crystal & space group & case & functional & remark & result \\
\hline
zinc-blende AlP & F-43m & W on Al's site, with the pure elements as reservoirs & rev-vdW-DF2 with HSE06 band edges & not checked against measurements & E_form (E_F at midgap) 3.56 eV; stable charge state q at midgap E_F 1 e \\
bare Ge(100) slab with p(2×2) dimer buckling & - & surface Ge atom (bonded to 3 Ge, and to Ga of the adsorbate; 0.3 Å below the adsorbate-free surface's top heavy atom) beside reacted GaMe3 (split into C2H6Ga (on Ge) and CH3 (on Ge)), adsorption density 0.78 nm⁻² & r²SCAN on r²SCAN+rVV10 geometries & other products may be lower & net Bader charge of the germanium atom in the ground state -0.14 e; final-state partial charge on Ge from Bader analysis, including the charge of the core hole -0.45 e \\
AlH2(iPr-amd) adsorbed on Al/Ni-terminated NiAl(110) & - & iPr-amd: N,N'-diisopropylacetamidinate & r²SCAN+rVV10//rev-vdW-DF2 & the same calculation in rev-vdW-DF2 missed its lab check on binding energies & ΔG of adsorption at 200 °C and a pressure of 10 Pa, harmonic adsorbate model -1.31 eV; ΔG of adsorption at 300 °C and a pressure of 10 Pa, harmonic adsorbate model -1.02 eV; ΔG of adsorption at 400 °C and a pressure of 10 Pa, harmonic adsorbate model -0.73 eV \\
gas-phase ion-pair formation e⁻ + HNMe2 → NHMe⁺ (rearranged) + CH3⁻ + e⁻ & - & parent molecule: dimethylamine & B2GP-PLYP-D3(BJ)//ωB97X-D3(BJ) & not checked against measurements & thermodynamic energy threshold E_thr at 0 K 9.34 eV \\
cubic LiIrIn₂ & No. 225 & r2SCAN lattice parameters and atomic positions & LAK & - & ρλ at constant λ 9.78 ×10⁻¹⁶ Ω m² \\
low-density non-crystalline InGaZnO₄ (mass density 4.75 g/cm³) & - & O atom (bonded to 1 In, 1 Ga and 1 Zn; 3.03 Å from the defect) at interstitial H (charge -1; as H on metal; nearest metals Ga at 1.6 Å, In at 2.6 Å, Zn at 2.7 Å, In at 3.4 Å and Ga at 3.6 Å) & r²SCAN & not checked against measurements; a learned potential made the glass; usually not the lowest form at this charge; without the cell's charged background, about 0.2 eV higher per unit of positive charge; with the core hole its sign may differ & ΔE_B(O 1s, initial state) with respect to the pristine-film O average -0.31 eV; initial-state O 1s core-level binding energy shift relative to the same atom in the defect-free structure 0.01 eV \\
SiH₂Cl₂/AlN(0001) with NH₂ and NH₃ on the top-layer Al atoms in a 3:1 ratio & - & molecular adsorption, coverage 1.00 nm⁻² & ωB97M-V//r²SCAN+rVV10 & not checked against measurements; the slab has an unscreened polarization field & adsorption energy E_ads (negative = exothermic) -0.41 eV \\
polar Pca2₁ Hf₀.₅Zr₀.₅O₂ containing Ca on 6.25% of cation sites together with compensating O-site vacancies on 3.12% of O sites & - & (111) film, 0% biaxial strain, Hf₁₅Zr₁₅Ca₂O₆₂ SQS cell, single domain, axis 1 = long axis, axis 3 ∥ P (fluorite reference) & r²SCAN & not checked against measurements & piezoelectric charge constant d33,f of a clamped film, perpendicular to the film plane -1.88 pm/V \\
gas-phase DEA reaction CoCl(CO)₃ + e⁻ → Co(CO)₃ + Cl⁻ & - & - & r²SCAN-D4//ωB97X-D3(BJ) & not checked against measurements; a ground state's spin is unsure & thermodynamic energy threshold E_thr at 0 K -0.20 eV \\
Li8Pb3 & R-3m & r2SCAN structure & r²SCAN + Boltzmann transport with a constant mean free path & this method missed its lab check; the bands' parts of the mean Hall coefficient nearly cancel, so unequal scattering could change even its sign; so anisotropic that a polycrystal's value can lie far from the mean & apparent carrier conc. n_Hall at 295 K (from magnitude of avg. R_H) 4.96 ×10²² cm⁻³; Hall mobility per nm of mean free path at 295 K 0.510 cm2/V·s \\
amorphous indium gallium zinc oxide with an atomic ratio of In:Ga:Zn = 2:2:1 & - & In atom (bonded to 6 O; to 5 O without the defect; 3.06 Å from the defect) at interstitial H (charge +1; as a hydroxyl; nearest metals Ga at 2.3 Å, Zn at 2.6 Å, Ga at 2.9 Å, In at 3.1 Å and Ga at 3.2 Å) & LAK on r²SCAN geometries & such values missed their lab check, which had only other elements; a learned potential made the glass; includes a lasting rearrangement of the glass & indium-115 quadrupolar coupling C_Q 304 MHz \\
O vacancy near the amorphous HfO₂/amorphous SiO₂ interface & - & 5.4 Å into the amorphous SiO2 from interface 1, total charge +1, reaction: Si-H-Si → Si-Si + H on a nearby anion & r²SCAN + transition-state theory with a kT/h prefactor & one path at one site in one model; not checked against measurements & common logarithm of the forward rate coefficient in s⁻¹, with zero-point correction, at 125 °C -12.4; common logarithm of the forward rate coefficient in s⁻¹, with zero-point correction, at 400 °C -1.8; log10(k_reverse [s⁻¹]) at 125 °C, incl. ZPE -13.0; log10(k_reverse [s⁻¹]) at 400 °C, incl. ZPE -2.2 \\
non-crystalline Ta₂O₅ with 4.7 surface OH groups per square nanometer & - & reaction O-H* + HfCl4 → O-HfCl3* + HCl at a full inhibitor layer of acetylacetone (enol) (bound by Hacac + OH* → C5H7O2* + H2O; 3.1 per nm²), less one molecule per cell,, 1.27 nm² of surface per supercell & optB88-vdW//r²SCAN+rVV10 & not checked against measurements; from a constrained structure, not a true saddle; one patch of a glass that a learned potential made; the slab has a lower form & transition-state energy referenced to the reactants at infinite separation -1.78 eV; energy barrier with respect to the adsorbed state 0.73 eV; inhibitor-induced shift in transition-state energy (inhibited minus uninhibited surface, each at its best site) -0.45 eV \\
F_W in WSi₂(112) (tetragonal, Si-terminated, site depth 5.1 Å) & - & F shifts off the site during geometry optimization & RPBE on rescaled rev-vdW-DF2 geometries & the same calculation in rev-vdW-DF2 missed its lab check on pure metals & substitution energy of F for W (F referenced to gas-phase HF minus ½ H₂, W to solid W) 4.03 eV \\
diamond cubic elemental silicon & No. 227 & substitutional N impurity (N_Si), total magnetic moment 1 μB for q = 0 and 0 μB for q = -1 & HSE06 & from an extrapolated curve; such barriers missed their lab check, and real ones can be far lower & classical h⁺ capture barrier (CCD curve crossing, q_initial = -1) 0.33 eV \\
4H-SiC (P63mc) with Bi on 2.78% of the Si sites (1.3×10²¹ cm⁻³) & - & periodic array of neutral dopants, site beside 4 C (quasi-cubic), at the undoped r2SCAN lattice, site symmetry 3m, no spin-orbit coupling & HSE06 on r²SCAN geometries & not checked against measurements; another form is close in energy, and other methods may prefer it; its carriers are neither clearly free nor bound & doping-induced shift of the lowest level of the split conduction band edge -0.316 eV; spectral weight of the lowest level of the split conduction band edge 45 %; dopant-induced shift of the second-lowest CBM sublevel -0.031 eV; spectral weight of the second-lowest level of the split conduction band edge 45 % \\
atomic C adlayer on Al/Rh-terminated RhAl(110) & - & slab area 1.01 × 10⁻¹⁴ cm² per cell & r²SCAN+rVV10//rev-vdW-DF2 & not checked against measurements; the surface itself rearranges; may be far too high, as forms that rebuild the surface were set aside & average formation energy per adsorbed species at 9.9 per square nanometre, relative to CH₄ and H₂ in the gas phase 3.63 eV \\
organosilicate glass (SiCOH) with CH2 as a quarter of its bridges (modelled as Si32C16O48H32) & - & reaction Si-C + H2O → Si-OH + H-C of one molecule with one Si-C bond, at one 1.84 Å bond picked for a low transition state, with the attacked Si bonded to 2 O and 2 C, and the leaving C to 2 H and 2 Si at angles of 105°, 113° and 122° to the bond, before the molecule comes & r²SCAN+rVV10 & the glass is a bond-switching model & Bader atomic charge Q of the attacked silicon centre 3.03 e; QTAIM charge of the leaving C atom -1.46 e \\
Si–H bond cleavage in Si(OH)F₂-H by HF₂⁻ in aqueous solution & - & associative pathway, 3 additional explicit waters, etchant concentration 1 mol/L & LC-ωPBE-D3(BJ)/SMD//B3LYP-D4 & this method missed its lab check & maximum Gibbs energy rise from the reactants or any on- or off-path minimum to a later transition state at 25 °C 53.7 kJ/mol; lg(k/s⁻¹) per bond from Eyring theory at 25 °C and c(etchant) = 1 mol/L 3.4 \\
wurtzite AlN with In on 8.33% of the cation sites & - & (0001) film at +3% biaxial strain, one quasi-random Al44In4N48 cell, lowest unconstrained path found for polarization reversal in 48 formula units & r²SCAN+rVV10 & not checked against measurements & polarization reversal barrier 78.3 meV per formula unit \\
gas-phase dissociation N2 → N + N & - & parent molecule: nitrogen & ωB97M-V//ωB97X-D3(BJ) & not checked against measurements & bond dissociation energy at 0 K 9.81 eV \\
gas-phase reaction PMe2(NH2) → PMe2 + NH2 & - & - & a collision-limit estimate on PBE0-D3(BJ) & not checked against measurements & log10 k_∞ (s⁻¹), upper bound, 200 °C -17.9; log10 k_∞ (s⁻¹), upper bound, 300 °C -11.6; log10 k_∞ (s⁻¹), upper bound, 400 °C -7.2 \\
hydroxylated bixbyite Y₂O₃(111) (3.1 bridging OH per nm²) with adsorbed SiH₄ & - & molecular adsorption, coverage 0.52 nm⁻² & r²SCAN+rVV10 & - & shortest H_ads–Y_surf bond distance 2.38 Å; shortest Si_ads–O_surf bond distance 1.78 Å; maximum adsorption-induced Si–H bond length change 0.075 Å \\
missing oxygen atom in amorphous In-Ga-Zn oxide with In, Ga and Zn in the atomic ratio 1:1:2 & - & simulation cell of 162 atoms, sample ID 1, Fermi level at the conduction band bottom, energies vs. ½O₂ & r²SCAN & a learned potential made the glass; not checked against measurements; corrected for the glass's own relaxation & formation energy at the most stable site in charge state +2 2.02 eV \\
splitting of CNC(CH₂)NC* into CH₂CNC* + CN* on the mixed cobalt/silicon-terminated CoSi(100) surface & - & - & optB88-vdW//rev-vdW-DF2 & the same calculation in rev-vdW-DF2 missed its lab check & activation energy (E_a) relative to the adsorbed reactant state 1.15 eV \\
CuAu-ordered GaAlAs₂ & No. 115 & Cl interstitial (Clᵢ), ordered alloy & r²SCAN with HSE06 band edges & a lower state may be missing & (+1/-1) level relative to the valence band maximum 0.95 eV; (+1/-1) level's depth below the conduction band minimum 0.90 eV \\
organosilicate glass (SiCOH) with one methyl group to three Si (modelled as Si30C10O55H30) & - & one Xe atom, at one cell's bottleneck, centred 1.43 Å from the nearest atom of the undisturbed glass, closest contact Xe to H 2.93 Å & r²SCAN+rVV10 & the glass is a bond-switching model; the top is approximate, as no saddle converged & hop distance over the barrier 5.4 Å; maximum net host-atom displacement Δr_max for the jump 0.5 Å; energy barrier for that single jump from its higher-energy side at coarser settings 0.37 eV; E_TS − E(deeper site) for that single hop at coarser settings 0.47 eV \\
AlMe3 adsorbed on α-cristobalite SiO2(101) with 4.9 F per nm² & - & coverage 0.61 per nm², intact & RPA+rSE@PBEsol//r²SCAN+rVV10 & not checked against measurements; counts from the monomer, though the vapour can be largely dimers & adsorption energy E_ads (negative = exothermic) -0.46 eV \\
HF₂⁻ attack on the germanium model cluster Ge(GeH₃)₂(OH)-H in water with cleavage of the Ge–H bond & - & associative pathway, 3 additional explicit waters, etchant concentration 1 mol/L & LC-ωPBE-D3(BJ)/SMD//B3LYP-D4 & this method missed its lab check & Gibbs free energy of association of the separated reactants into the reactant complex at 25 °C 27.6 kJ/mol; ΔG of the adduct intermediate with respect to the separate reactants at 25 °C 40.8 kJ/mol; free energy of the second transition state (Ge–H bond breaking and hydrogen transfer) with respect to the isolated reactants at 25 °C 125.6 kJ/mol; G_rel of the product complex (25 °C, reference: infinitely separated reactants) 8.9 kJ/mol \\
bare C54-TiSi2(001) & - & reaction Mo(NMe2)4 → C8H23MoN4* + H* (by C-H scission; Mo(NMe2)4 = tetrakis(dimethylamido)molybdenum), 1.57 nm² cell & optB88-vdW//r²SCAN+rVV10 & not checked against measurements; other bonds change too; the slab has a lower form & ΔE, separated reactants → adsorbed products -3.75 eV \\
amorphous In-Ga-Zn oxide (In:Ga:Zn = 1:3:2) & - & O atom (bonded to 1 Ga and 2 Zn; 1.86 Å from the defect) at an O vacancy holding two H (charge +2; as one H on metal and a hydroxyl; the missing O was bonded to 2 Ga and 1 Zn; nearest metals Ga at 1.7 Å, Zn at 1.9 Å, Ga at 2.5 Å, Ga at 3.1 Å and In at 3.5 Å) & HSE06 on r²SCAN geometries & such values missed their lab check; a learned potential made the glass & ¹⁷O QCC (C_Q) 3.64 MHz \\
orthorhombic W₂CoB₂ & No. 71 & (010)-oriented single crystal, current in the (010) plane at 90° to [100], completely diffuse boundary scattering at the surfaces & r²SCAN + a Boltzmann size-effect model & not checked against measurements; its bulk resistivity comes from a calculation that missed its lab check & electrical resistivity at T = 295 K for a square cross-section interconnect line with 5 nm width 58.8 uOhm cm; electrical resistivity at T = 295 K for a square cross-section interconnect line with 10 nm width 41.0 uOhm cm; electrical resistivity at T = 295 K for a square cross-section interconnect line with 20 nm width 32.4 uOhm cm \\